Simulation summary

Task: estimate the DFT-PBE result for MgZn$_{3}$S$_{2}$Se$_{2}$ (#156) (uniaxially strained by -2.25% along [0001], zero transverse strain).
Answer: lowest optical phonon at the zone centre (negative if imaginary) 42.98 cm⁻¹

Task: estimate the SevenNet-0 (machine-learned potential) result for SrTi$_{2}$HfO$_{6}$ (#155) (remark: without LO-TO splitting).
Answer: top optical phonon 639 cm⁻¹